Crystal, Space group, System, Theory, Remark, Magnetic moment [Bohr magnetons per atom]
Rh2Co5Ni, R3m, -, DFT (r2SCAN), -, 1.43
Al2NiTi, "P4/mmm, #123", "(110) facet, 4.0 Å slab", DFT (r2SCAN), -, 0.22
Co3TaSc2, "P4/mmm, #123", -, DFT (r2SCAN), -, 0.36
MnCs2Cl4Br2, "I4/mmm, #139", -, DFT (PBEsol), -, 0.33
FePd8Ni2, C2/m, -, HSE12s, "doubtful: the cells may be in different spin or electronic states, so their differences needn't come from the stated change", 0.75
Au12MoCr2, "I4/m, #87", -, DFT (LDA), -, 0.52
LiFeSn2O6, R3, -, SCAN, -, 0.50
CuPd2Fe, -, "slab cut parallel to the (100) plane, film thickness ca. 8 Å, Miller indices {110} referred to the underlying tetragonal lattice", HISS, "doubtful: the cells may be in different spin or electronic states, so their differences needn't come from the stated change", 0.97
RhIr2Cr, "Ama2, #40", "(100) facet, 8.5 Å slab", MS-B86bl, -, 0.41
BaFeN3, C2/m, -, WC, -, 0.04
LiHoSe2, R-3m, -, DFT (PBEsol), -, 1.00
RhNi3, Pm-3m, -, hybrid DFT (HSE06), -, 1.04
Ga2Mn2Si, -, "slab cut parallel to the (0001) plane, approximately 10 Å thick, indexed in the ordered unit cell, with In on the outermost Ga sites", vdW-DF-cx, -, 0.79
Rb2MnI6, Fm-3m, "(111) surface, 6.4 Å film", mTASK, -, 0.33
Ga2Ti2Y, "I4/mmm, #139", "(100) facet, 6.0 Å slab", HISS, -, 0.79
Ni2NdSb2, "P4/nmm, #129", -, hybrid DFT (HSE06), -, 0.77